Simulation summary

Within LDA (VWN), the (110) surface of CoNi (P4/mmm) (5.2 Å film) (remark: doubtful: it includes the strain energy of another functional's geometry) is found to have a surface energy σ of 3.12 J/m2.

The (101) surface of AgAu (P4/mmm) (9.4 Å film) was studied in DFT (PBE) (remark: doubtful: it includes the strain energy of another functional's geometry), where its surface energy σ equals 0.73 J/m2.

The (010) surface of HfTiSi2 (Pmc21) (5.1 Å film) was studied in PET-OMat-S (machine-learned potential), where its surface energy σ equals 2.22 J/m2.

Within PBE+D3, the trigonal Pb3C2Ge(11-20) surface (P3m1, #156) (film 8.0 angstroms in thickness) (remark: doubtful: it includes the strain energy of another functional's geometry) is found to have a surface energy σ of 0.67 J/m2.

Within PET-OMat-S (machine-learned potential), the trigonal Zr2VN3(10-10) surface (P-3m1, #164) (film 8.1 angstroms in thickness) is found to have a surface energy σ of 2.15 J/m2.

Within PET-OMAD-S (machine-learned potential), the rhombohedral Li2MgAg4Zn(10-10) surface (R-3m, #166) (film 3.9 angstroms in thickness) is found to have a surface energy σ of 0.98 J/m2.

the tetragonal Na4OBr2(001) surface (I4/mmm, #139) (film 21.8 angstroms in thickness) was studied in SevenNet-l3i5 (machine-learned potential), where its surface energy σ equals 0.13 J/m2.

The (010) surface of PdNiSi2 (P21/m) (10.1 Å film) was studied in DFT (PBE) (remark: doubtful: it includes the strain energy of another functional's geometry), where its surface energy σ equals 1.65 J/m2.

the rhombohedral Ba2N(11-20) surface (R-3m, #166) (film 5.9 angstroms in thickness) was studied in PET-OMat-S (machine-learned potential), where its surface energy σ equals 0.26 J/m2.

the trigonal MgCdZn2O4(11-20) surface (P3m1, #156) (film 8.3 angstroms in thickness) was studied in MACE-MPA-0 (machine-learned potential), where its surface energy σ equals 0.85 J/m2.

Within DFT (PBE), the orthorhombic TaNbSb2(010) surface (Imm2, #44) (film 5.6 angstroms in thickness) (remark: doubtful: it includes the strain energy of another functional's geometry) is found to have a surface energy σ of 1.57 J/m2.

Within PET-OMAD-S (machine-learned potential), the hexagonal TaWN2(11-20) surface (P-6m2, #187) (film 7.3 angstroms in thickness) is found to have a surface energy σ of 2.46 J/m2.

Within DFT (PBEsol), the (001) surface of Ti2SiGe3 (P2/c) (6.5 Å film) is found to have a surface energy σ of 1.81 J/m2.

the rutile TiO2(001) surface (film 8.9 angstroms in thickness) was studied in SevenNet-l3i5+D3(BJ) (machine-learned potential), where its surface energy σ equals 1.46 J/m2. When TiO2 (rutile, P42/mnm) is measured, the mean surface energy is 2.2 J/m² (anhydrous surface).

Within DFT-LDA, the NiAs-type FeTe(10-10) surface (film 10.7 angstroms in thickness) (remark: doubtful: it includes the strain energy of another functional's geometry) is found to have a surface energy σ of 0.99 J/m2.

the orthorhombic SnPbGe2(100) surface (Pmn21, #31) (film 8.8 angstroms in thickness) was studied in rev-vdW-DF2 (remark: doubtful: it includes the strain energy of another functional's geometry), where its surface energy σ equals 0.68 J/m2.